{"formula": "cubic Ru", "sg": "Fm-3m, no. 225", "case": "under a constant hydrostatic pressure of 8 GPa, in tension along [100], other stresses relaxed, stress and strain counted from the hydrostatic state", "xc": "r²SCAN", "remark": "past the first instability in r2SCAN", "stiffness of the softest long-wavelength acoustic wave (at 10% tensile strain) [GPa]": 127.5, "stiffness of the softest long-wavelength acoustic wave (at 12.5% tensile strain) [GPa]": 120.0, "stiffness of the softest long-wavelength acoustic wave (at 20% tensile strain) [GPa]": 48.8}
{"formula": "interstitial O in the subsurface region of the Si-terminated h-MoSi2(10-11) surface", "case": "the most weakly bound atom of an adsorbed layer of 9.8 O atoms/nm² (7 per cell), with the others left on the surface, most stable site 2.15 to 4.3 Å deep", "xc": "BEEF-vdW on rescaled rev-vdW-DF2 geometries", "remark": "the same calculation in rev-vdW-DF2 missed its lab check on pure metals; the layer reconstructs the surface, and other reconstructions may be lower", "energy relative to O on the surface [eV]": 3.62}
{"formula": "cubic In2O3", "case": "Se_O, charge +4, Se relaxed off the site, like an interstitial beside a vacancy, no free-carrier scattering, 1e20 defects/cm³", "xc": "HSE06 (partly with r2SCAN force constants) + T-matrix and Boltzmann transport", "remark": "the same calculation in r2SCAN missed its lab check on dopants that give free carriers; the defect's scattering is probably a little low", "lattice thermal conductivity at 300 K (with only the defect's force-constant change) [W/(m K)]": 6.50}
{"formula": "α-Al2O3(0001) (initially bare) after replacement of 5.1 O/nm² with 2 Br per O", "case": "1.37 nm² cell", "xc": "rev-vdW-DF2//r2SCAN+rVV10", "remark": "a rebuilt layer, which a real surface needn't reach", "shift of the vacuum level from the unmodified surface (against the potential deep in the slab) [eV]": 3.51}
{"formula": "Si2H6 on the Ti-ended clean TiN(111) slab", "case": "coverage 1.08 per nm², intact", "xc": "vdW-DF2", "remark": "the same calculation in r2SCAN+rVV10 missed its lab check; at best metastable, as a reacted form is lower in r2SCAN+rVV10", "adsorption energy (negative if bound) [eV]": -1.16}
{"formula": "Si2Cl6 on the Si-terminated (110) surface of Mo3Si precovered with 5.9 Br/nm²", "case": "1.35 nm² cell", "xc": "rev-vdW-DF2", "remark": "this method missed its lab check on clean surfaces; it binds differently on the clean surface", "change in adsorption energy from the clean surface (positive if weaker) [eV]": 0.25}
{"formula": "gaseous Cr(CO)2", "case": "name: dicarbonylchromium", "xc": "G0W0@ωB97X-D3(BJ)//ωB97X-D3(BJ)", "remark": "not checked against measurements; spin-contaminated", "binding energy of occupied level 1 (counted from the highest, with levels of like energy grouped) [eV]": 5.6, "binding energy of occupied level 2 (counted from the highest, with levels of like energy grouped) [eV]": 7.6, "binding energy of occupied level 3 (counted from the highest, with levels of like energy grouped) [eV]": 7.9, "binding energy of occupied level 4 (counted from the highest, with levels of like energy grouped) [eV]": 8.3, "binding energy of occupied level 5 (counted from the highest, with levels of like energy grouped) [eV]": 8.4, "binding energy of occupied level 6 (counted from the highest, with levels of like energy grouped) [eV]": 13.4}
{"formula": "near-interface N vacancy with incorporated F in the Si3N4/Si(001) stack", "case": "0.3 Å into the amorphous Si3N4 from interface 1", "xc": "r²SCAN", "remark": "one site in one model; shallow levels aren't counted; the defect moves or rebonds away from this site; includes a wider rearrangement of the stack; its depth differs with its charge", "stable charge with the Fermi level at the VBM of Si [e]": 2, "stable charge with the Fermi level at the CBM of Si [e]": 0.00}